DFT results

Q: What does PBE+D3(BJ) give for BiSbI6 [R3]?
A: The CBM effective mass is 0.50 mₑ.

Q: What does DFT (LDA) give for K₄BePAs [R3m]?
A: The CBM effective mass is 0.26 mₑ.

Q: What does DFT (r2SCAN) give for ordered SrAl₀.₂₅Ga₀.₇₅SiH [P3m1]?
A: The CBM effective mass is 0.28 mₑ.

Q: What does PBE+D3(BJ) give for ordered Cd₀.₂₅Hg₀.₇₅I₂ [Pmm2]?
A: The CBM effective mass is 0.20 mₑ.